DFT results

According to ωB97X-D3(BJ), the reactant complex of the gas-phase protolysis TaF5 + PH3 → Ta(PH2)F4 + HF (singlet) has a tantalum–fluorine distance for the bond that the reaction cleaves of 1.89 Å, a Mayer bond index of the Ta-F bond that the reaction cleaves of 1.01, a hydrogen–phosphorus distance for the bond that the reaction cleaves of 1.41 Å, a Mayer bond index of the H-P bond that the reaction cleaves of 0.96, a Ta–P distance (bond formed in the reaction) of 2.74 Å and a tantalum-phosphorus bond order from Mayer analysis for the bond that the reaction forms of 0.45.
According to ωB97X-D3(BJ), the gas-phase ligand-exchange reaction Ta(C₂H₅)F₄ + Zn(C₂H₅)₂ → Ta(C₂H₅)₂F₃ + Zn(C₂H₅)F has a r(Ta–F) of the reacting bond in the first reactant of 1.86 Å, a Ta-F Mayer BO (reacting bond, reactant 1) of 1.05, a Hirshfeld atomic charge on tantalum in reactant 1 of 0.92 e, a Zn–C bond length (reacting bond, second reactant) of 1.96 Å, a Zn-C Mayer BO (reacting bond, reactant 2) of 0.97 and a Zn Hirshfeld charge (reactant 2) of 0.48 e.